First-principles data

Crystal	Space group	Case	Functional	Remark	Result
ScSe2	C2/m	(001) surface, 5.2 Å film	r²SCAN+rVV10	-	electron affinity (EA) 4.15 eV
sigma-nickel diphosphate	P21/c	(010) slab, 9.8 Å thick film	GGA-PBEsol	not the ground state	magnetic moment per atom 0.36 μB per atom
CdZnSi2As4	I-4	Ag-on-Cd substitution (Ag_Cd), 1/5 substitution	r²SCAN	-	substitutional energy 1.27 eV
Ti2ZnAl3	P63/mmc	(10-10) slab, 13.3 Å thick film	HSE	-	DOS near EF (about ±0.2 eV) 0.472 states/eV per atom
BaGa2Si2	Cmcm	(100) slab, 4.3 Å thick film	r²SCAN	doubtful	DOS near EF (about ±0.2 eV) 0.528 states/eV per atom
Ti2Ni12AlGa	I4/mmm	-	AM05	doubtful: it includes the strain energy of another functional's geometry	formation energy -0.47 eV/atom
ZrGeSeTe3	Cmc21	freestanding sheet, number of layers: 1	rVV10	-	electron affinity (EA) 4.12 eV
Sc3Se	P1	neutral C at an interstitial site (C_i), 32 atoms per supercell	r²SCAN+SOC	-	DOS near EF (about ±0.4 eV) 0.969 states/eV per atom
InGaAl2O6	C2/c	(001) surface, 7.8 Å film	r²SCAN+D3(BJ)	-	ionization potential (IP) 6.86 eV
AgTeO3	P21/m	Br-on-Te substitution (Br_Te) (6-fold site), 1/8 substitution	GGA-PBEsol	-	substitutional energy 5.32 eV
PtFeO2	-	(11-20) film, about 8 Å thick (on the ordered crystal's own axes)	r²SCAN	-	DOS near EF (about ±0.2 eV) 0.537 states/eV per atom; spin polarization P close to the Fermi level 11.26 %; largest on-site spin moment 3.805 Bohr magnetons
Ti4CoRu5Ir2Al4	I4mm	close pair	GGA-PBEsol	-	DOS near EF (about ±0.4 eV) 0.298 states/eV per atom; pair interaction energy E_int (negative values indicate attraction) 0.225 eV
Ta2Ru	P-3m1	Ti-on-Ta substitution (Ti_Ta) (next to 5 Ru and 3 Ta), 1/24 substitution	HSE	-	DOS near EF (about ±0.4 eV) 0.299 states/eV per atom
Co8Si	I4/mmm	-	LDA	-	DOS near EF (about ±0.4 eV) 1.248 states/eV per atom; spin polarization P close to the Fermi level -43.53 %; largest on-site spin moment 1.390 Bohr magnetons
Fe3Co4Al	P4/mmm	Sn-on-Al substitution (Sn_Al), 1/4 substitution	r²SCAN	-	DOS near EF (about ±0.4 eV) 0.237 states/eV per atom; spin polarization P close to the Fermi level 23.20 %; net spin magnetic moment per cell 60.72 Bohr magnetons; largest on-site spin moment 3.110 Bohr magnetons
SrMgSi	Pnma	-	r²SCAN+rVV10	-	mean atomic volume 25.1 Å^3/atom